At the r2SCAN molecular dynamics level, the recoil ejection of Cu from the surface of pristine copper (100) surface (kick 50° from the outward normal at a random open azimuth to the outermost Cu atom with 8 Cu-Cu bonds to the surface, 1.01 nm² cell at 0 K, single trajectory after a 8.799 eV recoil) (remark: may be off, as the trajectory didn't conserve energy well) shows a backward pull on the Cu atom 128.06 fs into the trajectory of 1.06 eV/Å and a backward pull on the Cu atom 164.03 fs into the trajectory of 0.43 eV/Å.
According to PBEsol on HSE06 geometries, the sulfur–manganese complex (SN–MnGa) in wurtzite GaN (P63mc, hexagonal) (charge +1, spin 2, about Cs symmetry, nucleus: Ga with 4 N at 1.94 to 1.96 Å, 3.29 Å from the atom with the most spin, mean of 2 alike) (remark: the isotropic part lacks core polarization) has an isotropic hyperfine parameter a(⁶⁹Ga) of 23.0 MHz and a dipolar hyperfine coupling T(⁶⁹Ga) (A∥ = A_iso + 2T) of 1.17 MHz.
According to ωB97X-D3(BJ), the product complex of the gas-phase ligand exchange SiH2I2 + Al(N(CH3)2)3 → SiHI2N(CH3)2 + AlH(N(CH3)2)2 (S = 0) has a S − S(separated reactants) at 298 K and 1 bar of -209.3 J/(mol K), a silicon–nitrogen interatomic distance for the additional bond joining the reactants of 2.02 angstrom, a Mayer bond order of the additional Si–N bond between the two reactants of 0.64 and a Hirshfeld charge of the first reactant fragment of -0.26 e.
At the r2SCAN + T-matrix and Boltzmann transport level, interstitial P in bixbyite In2O3 (Ia-3) (charge +5, no free-carrier scattering) (remark: this method missed its lab check on dopants that give free carriers; the defect's scattering is probably a little low; rough, as an atom is too loosely held to be harmonic) shows a critical defect density n_c for a 10% loss of lattice thermal conductivity (LTC) at 300 K of 3.3e+18 per cm³ and a critical defect density n_c for a 50% loss of lattice thermal conductivity (LTC) at 300 K of 5.2e+19 per cm³.
According to r2SCAN-D4/SMD//B3LYP-D4, the aqueous cleavage of the In-O bond of [In(OH)3-OSi(OH)3]⁻ (a cluster model of a silicate of In) by H2O2 (keeping its O-O bond) (1 M etchant, 3 more waters treated explicitly, bond from the metal to the incoming group forms first) (remark: this method missed its lab check; includes the metal's uptake of water; the metal may hold too few waters; forms with a further bridge, which can be much lower, were left out) has a ΔG of the reactant complex vs. separated reactants (25 °C) of -27.1 kJ/mol, a ΔG of TS1 for In-O bond formation at 25 °C with respect to the separate reactants of -15.5 kJ/mol, a G_rel of the 1st intermediate (intact bond, new metal-bound group other than H2O, T = 25 °C, referenced to separated reactants) of -23.1 kJ/mol, a ΔG(TS2, 2 H transfers) vs. separated reactants at 25 °C of -12.8 kJ/mol and a relative free energy of the bond-intact second intermediate bearing a new non-aqua ligand on the metal (25 °C, sum of isolated reactants set to zero) of -7.6 kJ/mol.
According to DFT-r2SCAN, Pt migration by the vacancy mechanism in RuSi (Pm-3m) (on Si's site, paired with a vacancy of Si) (remark: this method missed its lab check; an upper bound) has an E_a for diffusion at constant c_v of 2.63 eV.
At the transition-state theory with Eckart tunneling on r2SCAN-D4//ωB97X-D3(BJ) level, the vapor-phase ligand metathesis of NbBr5 with SiCl4 giving NbBr4Cl and SiBrCl3 (remark: not checked against measurements) shows a log₁₀ of the rate coefficient in cm³ molecule⁻¹ s⁻¹ at 100 °C in the high-pressure limit of -29.6, a log₁₀ of the rate coefficient in cm³ molecule⁻¹ s⁻¹ at 200 °C in the high-pressure limit of -26.6, a log₁₀ of the rate coefficient in cm³ molecule⁻¹ s⁻¹ at 300 °C in the high-pressure limit of -24.6 and a log₁₀ of the rate coefficient in cm³ molecule⁻¹ s⁻¹ at 400 °C in the high-pressure limit of -23.2.
According to detailed balance with unit sticking on optB88-vdW//rev-vdW-DF2, AlH2(hfac) adsorbed on Al/Cu-terminated θ-CuAl2(101) (hfac: hexafluoroacetylacetonate) (remark: the same calculation in rev-vdW-DF2 missed its lab check on binding energies) has a log10 of the rate constant for desorption in s⁻¹ at 200 °C of -3.5, a log10 of the rate constant for desorption in s⁻¹ at 300 °C of 0.4 and a log10 of the rate constant for desorption in s⁻¹ at 400 °C of 3.2.
At the transition-state theory on RPBE//r2SCAN+rVV10 level, the etch step Cl(g) → Cl (on the site's own Si), with the surface's Ge-Si parted (the first reaction of Cl• near the Si-Si back bond of (*Ge)(*Si)SiCl2; once the site has reacted with 1 Cl2; Ge in place of one of the site's Si neighbours) on chlorine-passivated Si(100)-2×1 surface with one chlorine atom on each dimer atom (A_cell = 1.18 nm²) (remark: r2SCAN+rVV10 missed its lab check on barriers; another bond may react more easily; includes the strain of a crowded layer; semilocal DFT tends to lower or remove radicals' barriers; without the halogen atom's spin-orbit coupling) shows a log10 of the rate of passage through the TS in s⁻¹ per free site from the gas-phase reactant at 1 Torr and 600 °C of 3.5.
At the r2SCAN molecular dynamics level, one impact of a neutral 25 eV Ar atom on hydroxylated monoclinic HfO2(-111), with 2.3 terminal OH and 2.3 bridging OH per nm², after adding 3.1 HF per nm² (target at 0 K, bombarded at normal incidence, line of incidence 0.31 Å from Hf (2.1 Å below the surface) and 1.68 Å from O (1.6 Å below), depth zero at the highest host atom, negative on the vacuum side) (remark: one trajectory, not a mean) shows a projectile KE after 1.2 fs of 25.03 eV, a projectile KE after 7.1 fs of 25.07 eV, a projectile KE after 13 fs of 25.05 eV, a projectile KE after 18.9 fs of 24.27 eV, a projectile KE after 26.1 fs of 13.10 eV and a projectile KE after 30.1 fs of 1.23 eV.
According to r2SCAN+rVV10//PBE0-D3(BJ), the gas-phase reaction CH3CH2NH2 → CH2NH2 + CH3 (remark: not checked against measurements) has a 298 K enthalpy of reaction of 311.2 kJ/mol.
At the PBE0-D3(BJ) on r2SCAN+rVV10 geometries level, one He atom in glassy WO3 (guest in the most stable position of one cell, its centre 3.6 Å from the nearest atom of the empty glass, nearest guest–host pair He–O at 3.58 Å) (remark: not checked against measurements; a learned potential made the glass; bonds of the glass change; its cells are open ones, with large voids; counted from a lower form of the glass) shows a solution energy (relative to the free gas, negative if bound) of -0.02 eV.
According to harmonic transition-state theory on rev-vdW-DF2, CH3OH* dissociation to CH3O* + H* on CO/Ir(211) with 9.1 CO species/nm² (slab cell with a surface area of 1.09 nm²) (remark: this method missed its lab check on clean surfaces' barriers; any barrier to entering the layer is left out) has a log10 of the reactive sticking probability at 300 °C, assuming no blocking by the layer of -4.3.
According to HSE06 on r2SCAN geometries, a Zn atom (neighbours O at 1.95, 1.95 and 2.04 Å; H at 1.59 Å; nearest metal Zn at 2.98 Å; 1.59 Å from the defect) at interstitial H (charge -1; as H on metal; nearest metals Zn at 1.6 Å, Ga at 2.1 Å, Ga at 2.4 Å, Zn at 3.0 Å and Zn at 3.1 Å) in amorphous oxide of Ga and Zn in the atomic ratio 1:1 (remark: such values missed their lab check; a learned potential made the glass; usually not the lowest form at this charge) has a ⁶⁷Zn NQCC (C_Q) of -17.6 MHz and a η (EFG) of 0.35.
At the DFT (LDA) level, antipolar orthorhombic (Pbca) ZrO2 with Mg on 3.12% of the cation sites, compensating vacancies on 1.56% of the O sites and uncompensated vacancies on 3.12% of the O sites (stress-free, one quasi-random Zr31MgO61 cell) (remark: not checked against measurements) shows a shortest pseudocubic lattice parameter of 4.983 angstrom, an intermediate pseudocubic lattice parameter of 5.019 angstrom and a largest pseudocubic lattice parameter of 5.198 angstrom.
According to ωB97M-V/SMD//B3LYP-D4 with no outer waters, the aqueous conversion of [Cr(C2H8N2)2(H2O)2]³⁺ (octahedral, quartet, ligand bound by 4 amine N) to [Cr(C2H9N2)2(OH)2(H2O)2]³⁺ (octahedral, quartet, ligand bound by 2 amine N, protonated at amine N ×2) (balanced by liquid water; ligand, in any protonation state: ethylenediamine) (remark: not checked against measurements) has a standard Gibbs free energy change at 25 °C of 31.0 kJ/mol.
At the DFT-r2SCAN level, an O atom (bonded to 4 In; 3.79 Å from the defect) at an O vacancy (charge +2; the missing O was bonded to 3 In; nearest metals In at 2.4 Å, In at 2.6 Å, In at 2.8 Å, In at 2.8 Å and Ga at 2.9 Å) in amorphous In-Ga oxide (In:Ga = 3:1) (remark: not checked against measurements; a learned potential made the glass; without the cell's charged background, about 0.2 eV higher per unit of positive charge; with the core hole its sign may differ) shows an O 1s BE shift (initial state only) vs. mean O BE of the defect-free film of -0.49 eV and an O 1s binding energy shift in the initial-state approximation, relative to the same atom without the defect of 0.06 eV.
According to harmonic transition-state theory on r2SCAN+rVV10//rev-vdW-DF2, O transfer to the surface (MoO2Cl2* → MoOCl2* + O*) on the Si-terminated (112) slab of tetragonal MoSi2 with a preadsorbed I layer of 5.6 atoms nm⁻² (slab cell with a surface area of 1.24 nm²) (remark: the same calculation in rev-vdW-DF2 missed its lab check on clean surfaces' barriers; the surface itself rearranges; the layer rearranges into a higher form than its reference, and a lower one may exist; the search may have missed a lower arrangement of the layer; may be too fast, as any rise to the separated fragments isn't counted) has a log10(k_f/s⁻¹) at 200 °C of 7.9, a log10(k_f/s⁻¹) at 300 °C of 8.9, a log10(k_f/s⁻¹) at 400 °C of 9.5 and a log10 of the reactive sticking probability at 300 °C, assuming no blocking by the layer of 0.0.
According to DFT-r2SCAN, an O atom (bonded to 2 In, 1 Ga and 1 Zn; 3.14 Å from the defect) at interstitial H (charge -1; as a hydroxyl; nearest metals Zn at 2.3 Å, In at 2.6 Å, In at 2.6 Å, Zn at 2.9 Å and In at 3.0 Å) in a-InGaZnO (In:Ga:Zn = 4:1:1) (remark: not checked against measurements; a learned potential made the glass; it may ionize in a larger cell; metals trap two of the electrons, and in HSE06 such forms are almost never as stable as charge +1; without the cell's charged background, about 0.2 eV higher per unit of positive charge; with the core hole its sign may differ) has an O 1s BE shift (initial state only) vs. mean O BE of the defect-free film of 0.61 eV and an O 1s binding energy shift in the initial-state approximation, relative to the same atom without the defect of -0.03 eV.
At the DFT-HSE06 level, oxygen interstitial close to the amorphous Al2O3/amorphous InGaZnO4 interface (1.5 Å into the amorphous InGaZnO4 from interface 2, bonded to 1 In + 2 O at charge +2, bonded to 1 Al + 1 Ga + 1 In + 1 Zn at charge -2, Fermi level at the VBM of amorphous InGaZnO4, against O2 molecules) (remark: one site in one model; not checked against measurements) shows a ΔH_f (q = +1) of -0.61 eV and a ΔH_f (q = 0) of 1.00 eV.
At the DFT-HSE06 level, an N vacancy near the interface of SiO2 on Si3N4 (model 2) (4.9 Å into the amorphous Si3N4 from interface 2, at a site bonded to 3 Si) (remark: one site in one model) shows a net magnetic moment (spin only) in charge state +1 of 0.00 μ_B and a d_min(Si–Si) across the vacancy, q = +1 of 2.35 angstrom.
According to HSE06 on r2SCAN geometries, an O atom (bonded to 3 Ga; 2.97 Å from the defect) at interstitial H (charge +1; as a hydroxyl; nearest metals Zn at 2.4 Å, Ga at 2.6 Å, In at 2.7 Å, Ga at 2.9 Å and Ga at 3.3 Å) in a-InGaZnO (In:Ga:Zn = 1:4:1) (remark: such values missed their lab check; a learned potential made the glass) has a NQCC C_Q for ¹⁷O of 5.45 MHz.
According to RPBE on r2SCAN geometries, interstitial Pt in Ta4N5 (I4/m) (remark: not checked against measurements) has a dissolution energy of Pt, referenced to bulk Pt of 4.61 eV.
At the PBEsol ΔSCF on r2SCAN+rVV10 geometries level, a Si atom (in SiH3; bonded to 3 H, and to As of the surface) of the adsorbed product of the step SiH3(NiPr2) → SiH3* + NiPr2* on pristine GaAs(110) (adsorption density 0.74 nm⁻²) (remark: its lab check passed, but had no case like this; the product may have lower forms) shows a Si 2p3/2 binding energy (referenced to the vacuum level of the adsorbate-free surface, calibrated to one measured line) of 105.34 eV.